crystal & space group & method & hole Fröhlich mass [mₑ] & me* (Fröhlich model) [mₑ] \\
\hline
pyrite-type RuTe2 & - & r2SCAN & 0.99 & 0.27 \\
MgCdSe2 & P-4m2 & r2SCAN & 0.79 & 0.17 \\
Ag2CdS2Se2Sn & C2, monoclinic & r2SCAN & 0.63 & 0.088 \\
α-Ga2O3 & R-3c, rhombohedral & r2SCAN & 2.1 & 0.26 \\
AgInSeTe & Cc, monoclinic & r2SCAN & 0.29 & 0.063 \\
BaCuTe3Y & Cmcm, orthorhombic & r2SCAN & 0.42 & 0.55 \\
corundum-type In2O3 & R-3c & r2SCAN & 4.3 & 0.19 \\
zincblende Ge0.5Si0.5 & F-43m, cubic & r2SCAN & 0.30 & 0.32 \\
HfZrO4 & Cmmm & r2SCAN & 2.0 & 1.2 \\
wurtz-stannite Cu2HgSe4Si & - & r2SCAN & 0.55 & 0.074 \\
KNdO3Pd & C2/m, monoclinic & r2SCAN & 5.8 & 1.1 \\
orthorhombic perovskite BaO3Ti & - & r2SCAN & 2.0 & 0.94 \\
clinopyroxene GeMgO3 & - & r2SCAN & 2.7 & 0.38 \\
beta-P2Zn & P21/c, monoclinic & r2SCAN & 0.67 & 0.37 \\
ordered Cd0.5Zn0.5Te & P-4m2, tetragonal & r2SCAN & 0.41 & 0.10 \\
CaO4Y2 & Fd-3m, cubic & r2SCAN & 2.2 & 0.74 \\
AuHfIn & F-43m, cubic & r2SCAN & 1.4 & 0.42 \\
Ag2AlInTe4 & I-4, tetragonal & r2SCAN & 0.44 & 0.11 \\
β-Sr2SiO4 & P21/c & r2SCAN & 3.2 & 0.44 \\
chalcopyrite CuInS2 & I-42d, tetragonal & r2SCAN & 0.88 & 0.084 \\
AsGePZn & I212121, orthorhombic & r2SCAN & 0.39 & 0.24 \\
ZrGeO4 & I41/a & r2SCAN & 3.7 & 1.3 \\
ordered Cd0.875Zn0.125Te & F-43m, cubic & r2SCAN & 0.57 & 0.096 \\
rhombohedral AlF3 & - & r2SCAN & 5.5 & 0.55 \\